Calculated properties

crystal; space group; case; functional; volume [Å³/atom]
Ta3Ti2N5; P-6m2; -; PBEsol; 10.2
AlGaTe2; P4/mmm; -; HISS; 24.6
epsilon-iron monosilicide; P213; -; HSE06; 10.5
hafnium nitride iodide; P4/nmm; -; r2SCAN+rVV10; 21.7
CaAl2S4; R-3m; -; rVV10; 22.6
wurtzite BeS; P63mc; at 4.5 GPa; PET-OMat-S (machine-learned potential); 13.9
Ta3N2; R-3c; -; HISS+SOC; 12.1
Si7C; P-4m2; -; SevenNet-l3i5 (machine-learned potential); 17.7
InGaS2; R3m; -2% isotropic strain within the (0001) plane; r2SCAN+D3(BJ); 23.2
AgAuSn2; P4/mmm; -; PBEsol; 21.0
Sn2PbSi; P3m1; -; r2SCAN+SOC; 32.4
La2YF3At6; Cm; -; HSE06+D3(BJ); 30.1
B2 RhAl; Pm-3m; -; TM; 13.2
Li2ZnGeS2Se2; C2; -; optB88-vdW; 21.8
InAl3P2Bi2; Cmm2; -; PBEsol; 26.8
LaCu4In; F-43m; -1% isotropic strain within the (001) plane; PBEsol; 16.1